First-principles data

Crystal	System	Theory	d(Zr–Cl) of the breaking bond [Å]	Zr-Cl Mayer bond order (breaking bond)	d(H–I) of the breaking bond [Å]	H-I Mayer bond order (breaking bond)	Forming Zr–I bond length [Å]	Zr–I Mayer bond order (forming bond)
the transition state of the gas-phase protolysis ZrCl3I + HI → ZrCl2I2 + HCl	singlet path	ωB97X-D3(BJ)	2.53	0.67	1.83	0.54	2.94	0.61